crystal  space group  theory  ΔHf [eV atom⁻¹]
ZrPd8Cu2  C2/m  r²SCAN  -0.4